[GGA-PBEsol] Cd₂Mg₂SSe₃ (P3m1, #156): mean electron effective mass = 0.14 electron masses
[r²SCAN] AgBC₄P₄ (P4̄3m, #215): mean electron effective mass = 1.81 electron masses
[mBJ] barium lanthanum ruthenium oxide Ba₂LaRuO₆ (R3̄, #148) (remark: not the ground state): net magnetic moment = 0.30 μB per atom
[mBJ] ZnGeP2 (P-4m2): calculated band gap = 0.92 eV [experiment: ZnGeP2 (chalcopyrite, I-42d): band gap = 2.2 eV (0 K, direct)]
[HSE] beryllium mercury sulfide BeHg₃S₄ (I4̄2m, #121), -0.5% biaxial strain in the (001) plane: lowest optical phonon at the zone centre (negative if imaginary) = 33.75 cm⁻¹
[r²SCAN] LaLu3O6 (Pmn21): lattice constant a = 3.300 Å, lattice constant b = 5.965 Å, lattice constant c = 13.16 Å, density = 9.743 g/cm³, mean distance to the nearest neighbour = 2.261 Å, shortest distance from O to its first shell of neighbours = 2.165 Å
[r²SCAN] cadmium mercury zinc sulfide CdHg₃ZnS₅ (R3m, #160), at 1 GPa: lowest optical phonon at the zone centre (negative if imaginary) = 16.38 cm⁻¹
[r²SCAN] HfS (P63/mmc): density of states within about 0.4 eV of the Fermi level = 0.294 states/eV per atom, highest zone-centre vibration of the computed cell = 345.6 cm⁻¹
[PET-MAD-S 1.6 (machine-learned potential)] CuTaAl6 (P4/mmm): bulk modulus = 116 GPa
[r²SCAN] Cu2ZnSiSe2Te2 (Fmm2), +2% uniaxial strain along [001]: longest distance from Cu to its first shell of neighbours = 2.556 Å, mean transverse strain = -0.712 %
[HSE06+BSE] ClF (P21/c): binding energy of the lowest direct exciton = 3.332 eV, energy of the lowest bright exciton = 3.149 eV
[r²SCAN] Cd₆TeSe₅ (P31m, #157): mean lattice thermal conductivity at 300 K = 4.905 W/(m K), lattice thermal conductivity across the c axis at 300 K = 4.797 W/(m K), lattice thermal conductivity along the c axis at 300 K = 5.123 W/(m K), mean lattice thermal conductivity at 300 K with a single isotope of each element = 4.967 W/(m K)
[r²SCAN] intermetallic Pd₄Mg₃In₅ (P4̄3m, #215): density of states within about 0.4 eV of the Fermi level = 0.430 states/eV per atom
[r²SCAN] ZnBe₄SSe₄ (I4̄m2, #119): volume = 17.6 Å³ per atom
[HSE] scandium oxide Sc₆O (P3̄1m, #162), -1.5% uniaxial strain along [0001]: calculated band gap = 0.00 eV
[WC] scandium aluminum nitride ScAl₂N₃ (I4̄m2, #119): shear modulus (Hill average) = 67.82 GPa, Young's modulus (Hill average) = 180.4 GPa, elastic constant C11 = 323.6 GPa, elastic constant C12 = 54.25 GPa, elastic constant C13 = 148.5 GPa